Ba2Sn2S5 (space group C2/m) by r2SCAN+rVV10 (remark: has imaginary modes; may be too low, without LO-TO splitting) -> highest phonon frequency 338 cm-1
Rb2TiSi3O9 (space group P63/m) by r²SCAN -> highest phonon frequency 1168 cm-1, mean phonon frequency 447 cm-1, Debye temperature of the mean phonon frequency 858 K, widest phonon gap 143 cm-1, zero point energy 83.1 meV/atom, isochoric specific heat at 298 K 0.572 J/(g K)
CuAsO4 (space group C2/m) by r2SCAN+rVV10 -> highest phonon frequency 755 cm-1, highest longitudinal phonon frequency at gamma 752 cm-1, mean phonon frequency 436 cm-1, Debye temperature of the mean phonon frequency 837 K, widest phonon gap 0 cm-1, zero point energy 81.1 meV/atom
Cu2Ga2TeS3 (space group C2) by r²SCAN -> highest phonon frequency 363 cm-1, highest longitudinal phonon frequency at gamma 363 cm-1, mean phonon frequency 190 cm-1, Debye temperature of the mean phonon frequency 364 K, widest phonon gap 28 cm-1, zero point energy 35.3 meV/atom
ordered Ba0.5Sr0.5AgTeF (space group P4mm) by r²SCAN -> highest phonon frequency 326 cm-1, highest longitudinal phonon frequency at gamma 326 cm-1, mean phonon frequency 120 cm-1, Debye temperature of the mean phonon frequency 231 K, widest phonon gap 17 cm-1, zero point energy 22.4 meV/atom
ZnInON (space group Pmc21) by r²SCAN (remark: may be too low, without LO-TO splitting) -> highest phonon frequency 603 cm-1
Al(SeO4)F (space group C2/c) by r²SCAN -> highest phonon frequency 1017 cm-1, highest longitudinal phonon frequency at gamma 1017 cm-1, mean phonon frequency 442 cm-1, Debye temperature of the mean phonon frequency 849 K, widest phonon gap 188 cm-1, zero point energy 82.3 meV/atom
ScNiAl2 (space group Cmcm) by r²SCAN -> highest phonon frequency 390 cm-1, mean phonon frequency 237 cm-1, Debye temperature of the mean phonon frequency 454 K, widest phonon gap 35 cm-1, zero point energy 44.1 meV/atom, isochoric specific heat at 298 K 0.563 J/(g K)